{"compound": "kesterite Ag2ZnGeS4", "system": "vanadium replacing Zn", "method": "r2SCAN with HSE06 band edges", "zero-phonon energy for hole capture at a centre of charge 0 [eV]": 1.49, "relaxation energy for hole capture in charge state 0 [eV]": 0.30, "average phonon energy for hole capture in charge state 0 [meV]": 29, "lower bound to the Huang-Rhys S factor for hole capture at a centre in charge state 0": 10.1, "classical hole capture barrier (q = 0) [eV]": 1.22, "emission peak energy for radiative hole capture in charge state 0 [eV]": 1.20}
{"compound": "tetragonal Ce-Pd-Ga compound CePdGa6(001)", "space_group": "No. 123", "system": "top layer half a plane of Ce, then Ga", "method": "r2SCAN meta-GGA", "γ_surf [J/m^2]": 1.17}